Crystal & Symmetry & System & Functional & Remark & Result \\
\hline
alpha-germanium & - & Au_Ge & DD-RSH-CAM & a further charge may be stable; this method missed its lab check & lowest thermodynamically stable charge state -1 e \\
dissociative attachment (e + PbS → Pb⁻ + S, gas phase) & - & - & r2SCAN-D4//ωB97X-D3(BJ) & not checked against measurements & thermodynamic threshold (T = 0 K) 3.21 eV \\
hydroxylated m-ZrO₂(1̄11) with 4.5 bridging OH/nm² & - & reaction O-H* + SiMe3(NMe2) → O-SiMe3* + HNMe2 (SiMe3(NMe2) = (dimethylamino)trimethylsilane), 10 Pa gas pressure, 1.33 nm² cell & transition-state theory on ωB97M-V//r2SCAN+rVV10 & not checked against measurements & E_a for desorption of the gaseous product (Arrhenius, 250 °C) 0.38 eV; decadic logarithm of the rate constant for release of the gaseous product from the surface in s⁻¹ at 250 °C 12.3 \\
a 2-atom Ni cluster on hydroxylated α-Al2O3(0001), with 15.3 bridging OH per nm² & - & lowest form found, unreacted with the surface & PBEsol & the same calculation in r2SCAN+rVV10 missed its lab check & binding energy per atom relative to isolated adatoms (positive = bound) 0.91 eV; adatom detachment energy (one atom, final state an isolated adatom) 1.83 eV; E/atom above the bulk metal 3.05 eV; per-atom atomization energy of the supported cluster, to free atoms and the bare surface 2.41 eV \\
CH3Cl adsorbed on Al-terminated Al3Ta(110) & - & - & detailed balance with unit sticking on optB88-vdW//rev-vdW-DF2 & the same calculation in rev-vdW-DF2 missed its lab check on binding energies & log10 k_des(200 °C) in s⁻¹ 11.0; log10 k_des(300 °C) in s⁻¹ 11.5; log10 k_des(400 °C) in s⁻¹ 11.9 \\
substrate-free Hf₀.₅Zr₀.₅O₂ film with a thickness of 10 cation layers, cut parallel to the (011) plane of the polar Pca21 crystal & - & polarization along the c axis, alternating Hf/Zr layers, bare surfaces & LDA on r2SCAN+rVV10 geometries & not checked against measurements & bulk energy difference ΔE, parent phase minus monoclinic (P21/c) phase 43.3 meV per cation \\
rhodium aluminide (RhAl) & Pm3̄m & randomly distributed C interstitials, defect-to-lattice-site ratio 6.1:100 & PBEsol & a cell changed shape, which a film might not allow & g(E_F), electronic density of states per atom at the Fermi level 0.33 states/(eV atom) \\
SrVO₃/t-BaTiO₃ (P4mm)/SrVO₃ (001) junction with SrO-terminated electrodes at zero bias (short circuit) & - & 17 cation planes thick, ending in TiO2, cubic perovskite SrVO3 strained to fit the film, abrupt single-domain model, planes counted from the interface that the polarization points away from & r2SCAN+rVV10 & not checked against measurements & polar cation–anion off-centring along the film normal in cation layer 13 0.10 Å; polar cation–anion off-centring along the film normal in cation layer 14 0.08 Å; polar cation–anion off-centring along the film normal in cation layer 15 0.09 Å; polar cation–anion off-centring along the film normal in cation layer 16 0.08 Å; polar cation–anion off-centring along the film normal in cation layer 17 0.04 Å \\
Hf2Si & I4/mcm & - & r2SCAN+rVV10//rev-vdW-DF2 & not checked against measurements & harmonic formation free energy at 200 °C -0.791 eV atom⁻¹; harmonic formation free energy at 300 °C -0.786 eV atom⁻¹; harmonic formation free energy at 400 °C -0.782 eV atom⁻¹ \\
gaseous LaMeCl2 & - & name: dichloro(methyl)lanthanum & ωB97X-D3(BJ) & - & Hirshfeld charge of the lanthanum atom 0.98 e; charge on the methyl ligand from Hirshfeld population analysis -0.29 e; Hirshfeld charge on each Cl atom -0.34 e \\
amorphous In-Ga-Zn-O (In:Ga:Zn = 1:2:1) & - & O atom (bonded to 1 In, 1 Ga and 1 Zn; 2.52 Å from the defect) at an O vacancy holding one H (charge +1; as H on metal; the missing O was bonded to 1 In and 2 Ga; nearest metals Ga at 1.9 Å, In at 2.0 Å, Ga at 2.9 Å, In at 3.1 Å and Zn at 3.3 Å) & r2SCAN & not checked against measurements; a learned potential made the glass; includes a lasting rearrangement of the glass; without the cell's charged background, about 0.2 eV higher per unit of positive charge; with the core hole its sign may differ & initial-state contribution to the O 1s binding energy shift from the average over O atoms in the defect-free film 0.03 eV; change in the atom's initial-state O 1s binding energy on introducing the defect 0.31 eV \\
a single Al adatom on two layers of pseudomorphic Al on Ru(0001) & - & - & RPBE & the same calculation in r2SCAN+rVV10 missed its lab check on metal adatoms; the adatom is metastable, as it's lower once it enters or rearranges the surface; the added element's arrangement is assumed & ΔE_ads from the free atom (negative = exothermic) -2.288 eV \\
pristine surface of amorphous InGaZnO₄ & - & O atom (in C2H3O2; bonded to C, and to In of the surface) of reacted acetic acid (split into C2H3O2 (on In and Zn) and H (on O)), surface coverage 0.86 nm⁻² & HSE06 ΔSCF on r2SCAN+rVV10 geometries & its lab check passed, but had no case like this; one small patch, and a learned potential made the glass; other products may be lower & O 1s core ionization energy (relative to the vacuum level of the surface with no adsorbate, calibrated using one experimental peak) 538.02 eV; O 1s CLS relative to the substrate component 1.98 eV \\
amorphous ternary oxide containing indium and zinc in a mole ratio of 1 to 5 & - & O atom (bonded to 1 In and 3 Zn; 3.35 Å from the defect) at interstitial H (charge -1; as a hydroxyl; nearest metals Zn at 2.4 Å, Zn at 2.5 Å, In at 2.6 Å, Zn at 2.7 Å and In at 2.9 Å) & HSE06 on r2SCAN geometries & such values missed their lab check; a learned potential made the glass; it may ionize in a larger cell; metals trap two of the electrons, and in HSE06 such forms are almost never as stable as charge +1 & electric quadrupole coupling constant C_Q of the O-17 nucleus -2.37 MHz \\
amorphous SiO₂ surface with an OH density of 4.1 nm⁻² & - & reaction [C7H18NO2Si]* + Ru(tmm)(CO)3 → [C7H18NO2Si]Ru(tmm)(CO)2* + CO (Ru(tmm)(CO)3 = tricarbonyl(trimethylenemethane)ruthenium) at a full inhibitor layer of (3-aminopropyl)triethoxysilane (bound by APTES + H* → SiC7H18NO2* + C2H6O; 1.4 per nm²), 10 Pa gas pressure, 1.45 nm² cell & transition-state theory on optB88-vdW//r2SCAN+rVV10 & not checked against measurements; an unconfirmed saddle; one patch of a glass that a learned potential made; other bonds change too; the slab has a lower form; with estimated vibrations & E_a(from adsorbed state, 250 °C) in the Arrhenius rate law 1.48 eV; log10(k/s⁻¹) from the adsorbed state at 250 °C -2.4; log k_b (base 10, backward reaction, s⁻¹) at 250 °C 6.1; log10 of the reaction probability per surface collision at 250 °C -13.0 \\
Σ5 (001) twist grain boundary in fcc Al & - & - & PBEsol & not checked against measurements & work of separation into two free surfaces 1.76 J m⁻² \\
cobalt aluminide (CoAl) & Pm3̄m & antiphase domain boundary on (110), shift vector 1/2[11̄1], laterally offset from the ideal fault structure & LDA on r2SCAN geometries & the same calculation in r2SCAN missed its lab check & fault energy per unit area 1129 mJ/m² \\
Si3N4 & P63/m & β-Si3N4-type structure, in compression along [2-1-10], other stresses relaxed & r2SCAN & - & strain energy at 12% compressive strain 151.4 meV/atom; strain energy at 14% compressive strain 202.0 meV/atom; strain energy at 14.2% compressive strain 208.7 meV/atom \\
adsorbed cyclo-BBB on the (321) surface of molybdenum & - & - & RPBE//rev-vdW-DF2 & the same calculation in rev-vdW-DF2 missed its lab check & E_form using BH₃ gas and H₂ gas as references -3.83 eV \\
single Ta atom on Se-deficient freestanding monolayer 1T-HfSe₂, one Se atom removed from the top surface & - & - & HSE06+rVV10 on r2SCAN+rVV10 geometries & not checked against measurements; may not be converged & energy barrier for penetration through the sheet from above, measured from the landing site 1.67 eV; activation energy for passing through the sheet from below, starting from the landing site 2.07 eV \\
BuOH adsorbed on bare Cu2O(111) & - & non-dissociative adsorption, θ = 0.81 nm⁻² & r2SCAN+rVV10 & - & binding energy to the surface (negative if bound) -1.51 eV \\
the (012) twin boundary in C54 TiSi2 & - & with a the shortest axis and c the longest & r2SCAN & - & largest cavity radius, center to nearest nucleus 2.11 Å \\
the gas-phase ion-pair formation e⁻ + BHFCl → BFCl⁺ + H⁻ + e⁻ & - & - & CCSD(T)//ωB97X-D3(BJ) & not checked against measurements & thermodynamic threshold (T = 0 K) 11.67 eV \\
O vacancy in the vicinity of the a-InGaZn₄O₇/a-HfO₂ interface & - & 6.7 Å into the amorphous InGaZn4O7 from interface 1, total charge 0, reaction: the O vacancy + H2 → 2 H on its cations & r2SCAN + transition-state theory with a kT/h prefactor & one path at one site in one model; not checked against measurements & log10 k_f (k_f in s⁻¹, ZPE-corrected) at 125 °C -4.6; log10 k_f (k_f in s⁻¹, ZPE-corrected) at 400 °C 2.8; log10(k_reverse [s⁻¹]) at 125 °C, incl. ZPE 5.2; log10(k_reverse [s⁻¹]) at 400 °C, incl. ZPE 8.6 \\